| formula | symmetry | theory | magnetization M [Bohr magnetons per atom] |
|---|---|---|---|
| IrMnO4 | No. 10 | DFT (LDA) | 0.39 |